[HSE06] α-quartz SiO2 (P3_221, #154), potassium interstitial, charge 0, spin 1/2, about C1 symmetry, nucleus: O with 2 Si at 1.60 to 1.62 Å, 3.32 Å from the atom with the most spin (remark: this charge is never the stable one): net p spin on the atom (in its PAW sphere) = 0.002 electrons
[PBE0-D3(BJ)] gaseous NiCp(NO): energy of the triplet relative to the broken-symmetry singlet = 94.5 kJ/mol
[r2SCAN molecular dynamics] rearranged form of bare β-Ga2O3(010), then modified (O replaced by 2 Cl: 0.7 per nm²), recoil ejection of GaCl from the surface, outward-normal kick to the whole GaCl group incl. shared ligands, 3 Ga-O and 1 Cl-Ga bonds to the surface, Ga 0.93 Å below the highest atom, 1.37 nm² cell, 0 K, one trajectory, 10.31 eV recoil: angle of its flight from the normal (as the GaClO comes clear) = 55 degrees, kinetic energy of its lateral motion (as the GaClO comes clear) = 1.25 eV, kinetic energy of its rotation and vibration (as the GaClO comes clear) = 0.42 eV, kinetic energy of the slab (as the GaClO comes clear) = 1.38 eV, largest displacement in the slab (as the GaClO comes clear) = 0.63 Å
[DD-r2SCAN] cubic ZnSe, selenium self-interstitial, total spin moment of 1 μB in the +1 charge state and 0 μB in the 0 charge state: mass-weighted displacement ΔQ between the charge states (+1/0) = 4.10 amu^½ Å, largest displacement of an atom between the charge states (+1/0) = 0.31 Å